Simulation summary

DFT (r2SCAN) predicts that Ga<sub>3</sub>IrY<sub>2</sub> (space group #194) has a mean Bader basin volume V<sub>Bader</sub> of Y of 15.8 Å3, a mean Bader basin volume V<sub>Bader</sub> of Ir of 25.4 Å3 and a mean Bader basin volume V<sub>Bader</sub> of Ga of 18.1 Å3.